Task: estimate the r2SCAN+rVV10 result for TlGeTe$_2$ [C2/c].
Answer: compression modulus 29 GPa

Q: What does GGA-PBE give for Sn$_2$Ni$_3$Sm [P-62m]?
A: The compression modulus is 104 GPa.